{"formula": "Cl at the Σ5 (210)[001] symmetric tilt grain boundary in bcc W", "case": "one solute atom per 0.90 nm²", "xc": "DFT (r2SCAN)", "remark": "not checked against measurements; the fracture surfaces are metastable", "segregation energy to the free surface, referenced to a substitutional solute in bulk W, without solute migration to another surface site after cleavage (negative favours segregation) [eV]": -7.80}